Simulation summary

compound & symmetry & case & method & remark & result \\
\hline
NiHI & P63/mmc & (11-20)-oriented surface, 4.4 Å thick & PET-OMat-S (machine-learned potential) & - & surface formation energy 0.10 J/m² \\
Cd5SSe2Te2 & Cm & - & PBE & doubtful & hole effective mass mh* harmonically averaged over directions 0.136 m_e \\
NbSe2 & - & neutral Se vacancy in a sheet, 36-atom cell & PBE & - & WF 5.39 eV \\
NbMo & Cmmm & - & PBE & - & lattice parameter a 3.211 Å; unit cell dimension b 4.575 Å; length of lattice vector c 13.78 Å; D_calc 9.293 g/cm³; mean nearest-neighbour distance 2.748 Å; shortest interatomic distance 2.704 Å \\